According to PW91, phenacite-type germanium nitride (+2% isotropic strain within the (0001) plane) (remark: doubtful) has a direction-averaged hole mass mh (harmonic mean) of 3.074 m0.
At the DFT-LDA level, InO4ScZn in R3m (uniaxial [11-20] strain of -1%) shows a direction-averaged hole mass mh (harmonic mean) of 1.795 m0, an E_strain of 0.633 meV per atom and a σ (uniaxial, tension positive) of -1.524 GPa.